Calculated properties

When Hf3Co6B3Si2Ge (Fmm2, orthorhombic) ((001)-plane biaxial strain: -1.5%) is calculated with PET-MAD-S 1.6 (machine-learned potential), the volume is 11 Å³/atom.